Calculated properties

Cs1 I2 K1 [#227] | r²SCAN+rVV10 | bulk modulus K 12 GPa
Ag1 Pt2 Sn3 Th2 Tm1 [#38] | r²SCAN+rVV10 (remark: 4f levels left out) | computed energy gap 0.0 eV
Fe1 Zn3 [#166], u: 6.6, double counting: fixed, bands: pbesol, kelvin: 600 | PBEsol+DMFT at 600 K with U = 6.6 eV and a fixed double counting | relative resistivity variation (assumed scattering rate 1/τ → 0.1/τ) 10 % | thermoelectric power factor S²σ of the paramagnetic phase at 600 K from DMFT 13.4 μW/(cm K²) | paramagnetic DMFT electronic thermal conductivity at 600 K 9.6 W/(m K)
Al2 S3 [#141] | Boltzmann equation in r²SCAN | relative coherence contribution to the lattice thermal conductivity at 300 K (BTE, r2SCAN) 10.06 % | ratio of largest to smallest principal lattice thermal conductivity at 300 K from the phonon Boltzmann equation at the r²SCAN level 1.06 | smallest principal value of the lattice thermal conductivity tensor at 300 K from the Boltzmann transport equation with r²SCAN 5.83 W/(m K) | mean ratio of phonon line width to phonon frequency at 300 K (DFT-BTE, r2SCAN) 1.52 % | isotropic average of the lattice thermal conductivity at 300 K at the r2SCAN level 6 W/(m K)
Ag1 Cu1 Hg1 Sn1 Te4 [#82], temperature: 300, doping: 20 | DFT (r2SCAN) | n-type Fermi surface complexity factor Nv*K* at 10²⁰ cm⁻³ and 300 K 1.8 | p-type Nv*K* at 300 K and a carrier density of 10²⁰ cm⁻³ 1.3 | dual-sign Seebeck coefficient at 300 K -1 uV/K
Li4Bi3 [Pmmm] | vdW-DF3-opt2 | ΔHf -0.4 eV/atom
B3 Ca1 Li2 [#63], (130) surface | r²SCAN+rVV10 | surface energy per unit area 0.9 J m-2
Bi3 Pb4 [#176] | r²SCAN+rVV10 | bulk modulus K 47 GPa
DyVO4 [I41/a] | DFT (r2SCAN) (remark: 4f moments left out) | net magnetization 0.0 μB/atom
cubic ZrOS, temperature: 300 | DFT (r2SCAN) | max. principal κL (300 K, BTE, r2SCAN) 9.24 W/(m K) | κL (avg., isotopically pure, 300 K, r2SCAN-BTE) 9.49 W/(m K) | Γ_4ph/Γ_total of heat-carrying phonons at 300 K (r2SCAN, BTE) 3.0 % | phonon mean free path at which the normalized cumulative κL reaches 0.5 (BTE with r2SCAN, T = 300 K) 35.7 nm | aa component of the lattice thermal conductivity tensor at 300 K (BTE with r2SCAN force constants) 9.24 W/(m K) | b-axis κl at T = 300 K obtained by solving the BTE with the r²SCAN functional 9.24 W/(m K)
Ba3 Hf2 Na1 Nb2 O12 [#115] | r²SCAN, from the Fermi surface | mean intraband plasma frequency 2.50 eV
Au1 Bi8 Co9 Hf4 Sn2 Zr6 [#81] | DFT (r2SCAN) | computed energy gap 1.0 eV
Hf2TaO2N3 [Cmcm], temperature: 300, grain: 20 | Boltzmann equation in the hybrid HSE06 | average κL at 300 K (HSE06, BTE) 15.15 W/(m K) | HSE06 Boltzmann-transport lattice thermal conductivity κl along the poorest-conducting direction at 300 K 11.31 W/(m K) | max/min LTC anisotropy at 300 K (DFT-HSE06 + BTE) 1.55 | mean ratio of phonon linewidth to phonon frequency at 300 K from the Boltzmann equation with HSE06 force constants 1.40 % | coherence fraction κC/κL at 300 K (HSE06, BTE) 2.50 % | isotropically averaged κph for 20 nm grains at 300 K at the HSE06 level 5 W/(m K)
Al1 H1 Se1 [#131], temperature: 300, grain: 20 | hybrid DFT (HSE06) | κL along c at 300 K (HSE06, phonon BTE) 12.90 W/(m K)
Ag2 Mn1 [#71] | DFT (r2SCAN) | atomic volume 17 Å³/atom
chalcopyrite LiGaTe2 | a fit to the RPA's screening (on r²SCAN's bands) | inverse range of the dielectric screening 1.12 Å⁻¹
Ga1 Ni1 Si1 [#216], element: Ni | r²SCAN, harmonic | RMS displacement of Ni along one axis at 298 K (r2SCAN) 0.077 Å
O6 Sr3 W1 [#14] | DFT (r2SCAN) | net magnetization 0.0 μB/atom
Na3YBr6 [P21/c] | DFT (r2SCAN) | atomic volume 30 Å³/atom
Au7 Br1 Cs4 Rb4 [#215] | G₀W₀@r²SCAN, before the exciton | computed Eg (G0W0, no excitonic correction) 2.64 eV
beta-CuAlO2 | r²SCAN+U | net magnetization 0.0 μB/atom
Ag1 Mg1 Na1 Pd1 Sb2 [#25] | r²SCAN+rVV10, for the best-conducting or the mean polarisation | lowest plasmon energy for the most conductive or the average polarisation 2.15 eV
Ti4Sn5O18 [P321] | DFT (r2SCAN) | bulk modulus K 211 GPa
As1 Ge1 In1 Sn1 [#31] | r²SCAN+rVV10 | net magnetization 0.0 μB/atom